First-principles data

Y3AlSb4 [Pnma, #62]
functional: r²SCAN+rVV10
average volume per atom: 28.9 Å3/atom

Ge3S5 [Pcca, #54]
functional: r²SCAN+rVV10
average volume per atom: 26.4 Å3/atom

InGa3O6 [P6_3/mcm, #193]
functional: r2SCAN meta-GGA
average volume per atom: 11.5 Å3/atom

Sr2ZnTl2Sn [P3m1]
functional: r2SCAN meta-GGA
average volume per atom: 29.3 Å3/atom